First-principles data

Within r2SCAN+rVV10, K4P21I (Cmcm) is found to have a me* (DOS) of 1.1 m₀, an effective density of states in the conduction band at 300 K of 2.8e+19 per cm³, an energy difference between the first and second conduction bands of 0.31 eV, a valence-band hole effective mass of 1.7 m₀, a mh* (DOS) of 2.1 m₀ and an effective valence band density of states (300 K) of 7.5e+19 per cm³.
MgZnV4O10 (Amm2) was studied in r2SCAN+U, where its me* (DOS) equals 12 m₀, its effective density of states in the conduction band at 300 K equals 1.1e+21 per cm³, its separation between the lowest conduction band and the next one of the same spin equals 0.04 eV, its valence-band hole effective mass equals 6.4 m₀, its mh* (DOS) equals 12 m₀ and its effective valence band density of states (300 K) equals 9.9e+20 per cm³.
LiCaGaF6 (P-31c) was studied in r²SCAN, where its me* (DOS) equals 0.62 m₀, its effective density of states in the conduction band at 300 K equals 1.2e+19 per cm³, its energy difference between the first and second conduction bands equals 1.17 eV, its valence-band hole effective mass equals 23 m₀, its mh* (DOS) equals 35 m₀ and its effective valence band density of states (300 K) equals 5.2e+21 per cm³.
Ca2Ag3USe6 (C2/m) was studied in r2SCAN+rVV10, where its me* (DOS) equals 4.1 m₀, its effective density of states in the conduction band at 300 K equals 2.1e+20 per cm³, its separation between the lowest conduction band and the next one of the same spin equals 0.04 eV, its valence-band hole effective mass equals 1.4 m₀, its mh* (DOS) equals 4.3 m₀ and its effective valence band density of states (300 K) equals 2.2e+20 per cm³.
Within r2SCAN+rVV10, C16H12O2S2 (P21/c) is found to have a me* (DOS) of 9.1 m₀, an effective density of states in the conduction band at 300 K of 6.9e+20 per cm³, an energy difference between the first and second conduction bands of 0.00 eV, a valence-band hole effective mass of 6.2 m₀, a mh* (DOS) of 6.9 m₀ and an effective valence band density of states (300 K) of 4.6e+20 per cm³.
Within r2SCAN+rVV10, C12H17ClN4O (P-1) is found to have a me* (DOS) of 14 m₀, an effective density of states in the conduction band at 300 K of 1.3e+21 per cm³, an energy difference between the first and second conduction bands of 0.02 eV, a valence-band hole effective mass of 4.6 m₀, a mh* (DOS) of 5.4 m₀ and an effective valence band density of states (300 K) of 3.1e+20 per cm³.
Within r²SCAN, Ca4N2HBr (R-3m) is found to have a me* (DOS) of 2.1 m₀, an effective density of states in the conduction band at 300 K of 7.5e+19 per cm³, an energy difference between the first and second conduction bands of 0.28 eV, a valence-band hole effective mass of 6.8 m₀, a mh* (DOS) of 25 m₀ and an effective valence band density of states (300 K) of 3.1e+21 per cm³.
Within r2SCAN+rVV10, TlMoO2F3 (Imma) is found to have a me* (DOS) of 3.3 m₀, an effective density of states in the conduction band at 300 K of 1.5e+20 per cm³, an energy difference between the first and second conduction bands of 0.31 eV, a valence-band hole effective mass of 2.3 m₀, a mh* (DOS) of 3.6 m₀ and an effective valence band density of states (300 K) of 1.7e+20 per cm³.
Cd2TiO4 (Fd-3m) was studied in r²SCAN, where its me* (DOS) equals 0.65 m₀, its effective density of states in the conduction band at 300 K equals 1.3e+19 per cm³, its energy difference between the first and second conduction bands equals 1.24 eV, its valence-band hole effective mass equals 1.7 m₀, its mh* (DOS) equals 3.3 m₀ and its effective valence band density of states (300 K) equals 1.5e+20 per cm³.
Within r2SCAN+rVV10, C13H12N2O2 (P-1) is found to have a me* (DOS) of 11 m₀, an effective density of states in the conduction band at 300 K of 9e+20 per cm³, an energy difference between the first and second conduction bands of 0.23 eV, a valence-band hole effective mass of 7.7 m₀, a mh* (DOS) of 8.2 m₀ and an effective valence band density of states (300 K) of 5.9e+20 per cm³.
C9H13N3O (P-1) was studied in r2SCAN+rVV10, where its me* (DOS) equals 2.8 m₀, its effective density of states in the conduction band at 300 K equals 1.2e+20 per cm³, its energy difference between the first and second conduction bands equals 0.02 eV, its valence-band hole effective mass equals 28 m₀, its mh* (DOS) equals 11 m₀ and its effective valence band density of states (300 K) equals 8.8e+20 per cm³.
Within r2SCAN+rVV10, C28H28N2O8 (P-1) is found to have a me* (DOS) of 13 m₀, an effective density of states in the conduction band at 300 K of 1.1e+21 per cm³, an energy difference between the first and second conduction bands of 0.01 eV, a valence-band hole effective mass of 1.5 m₀, a mh* (DOS) of 2.9 m₀ and an effective valence band density of states (300 K) of 1.3e+20 per cm³.
Within r2SCAN+rVV10, LiAgCuBr4 (Imma) is found to have a me* (DOS) of 0.67 m₀, an effective density of states in the conduction band at 300 K of 1.4e+19 per cm³, a separation between the lowest conduction band and the next one of the same spin of 0.14 eV, a valence-band hole effective mass of 3.6 m₀, a mh* (DOS) of 8.0 m₀ and an effective valence band density of states (300 K) of 5.7e+20 per cm³.
Within r²SCAN, LiBaCl3 (Pm-3m) is found to have a me* (DOS) of 0.82 m₀, an effective density of states in the conduction band at 300 K of 1.9e+19 per cm³, an energy difference between the first and second conduction bands of 0.00 eV, a valence-band hole effective mass of 2.0 m₀, a mh* (DOS) of 7.2 m₀ and an effective valence band density of states (300 K) of 4.9e+20 per cm³.
Within r2SCAN+rVV10, K3Y3TiSe8 (R-3m) is found to have a me* (DOS) of 2.7 m₀, an effective density of states in the conduction band at 300 K of 1.1e+20 per cm³, an energy difference between the first and second conduction bands of 0.04 eV, a valence-band hole effective mass of 0.67 m₀, a mh* (DOS) of 1.6 m₀ and an effective valence band density of states (300 K) of 4.9e+19 per cm³.
Within r2SCAN+U, NaU(SO4)2·H2O (P3221) is found to have a me* (DOS) of 8.8 m₀, an effective density of states in the conduction band at 300 K of 6.5e+20 per cm³, a separation between the lowest conduction band and the next one of the same spin of 0.00 eV, a separation between the spin-up and spin-down conduction band minima of 0.10 eV, a mh* (DOS) of 31 m₀ and an effective valence band density of states (300 K) of 4.3e+21 per cm³.
C9H10AgNO2 (P21) was studied in r2SCAN+rVV10, where its me* (DOS) equals 4.9 m₀, its effective density of states in the conduction band at 300 K equals 2.7e+20 per cm³, its energy difference between the first and second conduction bands equals 0.02 eV, its valence-band hole effective mass equals 3.4 m₀, its mh* (DOS) equals 4.3 m₀ and its effective valence band density of states (300 K) equals 2.2e+20 per cm³.
CsVAt3 (P63/mmc) was studied in r2SCAN+rVV10, where its me* (DOS) equals 2.9 m₀, its effective density of states in the conduction band at 300 K equals 1.2e+20 per cm³, its separation between the lowest conduction band and the next one of the same spin equals 0.00 eV, its valence-band hole effective mass equals 4.3 m₀, its mh* (DOS) equals 6.5 m₀ and its effective valence band density of states (300 K) equals 4.2e+20 per cm³.
KCuBr2 (Cmcm) was studied in r2SCAN+rVV10, where its me* (DOS) equals 0.33 m₀, its effective density of states in the conduction band at 300 K equals 4.7e+18 per cm³, its energy difference between the first and second conduction bands equals 1.75 eV, its valence-band hole effective mass equals 2.4 m₀, its mh* (DOS) equals 3.2 m₀ and its effective valence band density of states (300 K) equals 1.5e+20 per cm³.
Within r2SCAN+rVV10, Cs2NaMg2H7 (I4/mmm) is found to have a me* (DOS) of 2.9 m₀, an effective density of states in the conduction band at 300 K of 1.2e+20 per cm³, an energy difference between the first and second conduction bands of 0.22 eV, a valence-band hole effective mass of 1.1 m₀, a mh* (DOS) of 3.6 m₀ and an effective valence band density of states (300 K) of 1.7e+20 per cm³.
Within r²SCAN, BaNiN3 (C2/m) is found to have a me* (DOS) of 7.2 m₀, an effective density of states in the conduction band at 300 K of 4.8e+20 per cm³, an energy difference between the first and second conduction bands of 0.36 eV, a valence-band hole effective mass of 8.1 m₀, a mh* (DOS) of 18 m₀ and an effective valence band density of states (300 K) of 2e+21 per cm³.
Within r2SCAN+rVV10, Rb3VTe3Se (R3m) is found to have a me* (DOS) of 2.2 m₀, an effective density of states in the conduction band at 300 K of 8.3e+19 per cm³, an energy difference between the first and second conduction bands of 0.00 eV, a valence-band hole effective mass of 0.89 m₀, a mh* (DOS) of 0.95 m₀ and an effective valence band density of states (300 K) of 2.3e+19 per cm³.
CsCeScS5 (Cmcm) was studied in r2SCAN+rVV10, where its me* (DOS) equals 21 m₀, its effective density of states in the conduction band at 300 K equals 2.5e+21 per cm³, its energy difference between the first and second conduction bands equals 0.00 eV, its valence-band hole effective mass equals 1.5 m₀, its mh* (DOS) equals 2.3 m₀ and its effective valence band density of states (300 K) equals 8.7e+19 per cm³.
Ac2NpPuN6 (P21/c) was studied in r²SCAN, where its me* (DOS) equals 2.2 m₀, its effective density of states in the conduction band at 300 K equals 8e+19 per cm³, its separation between the lowest conduction band and the next one of the same spin equals 0.11 eV, its separation between the spin-up and spin-down conduction band minima equals 0.42 eV, its valence-band hole effective mass equals 4.0 m₀ and its mh* (DOS) equals 3.9 m₀.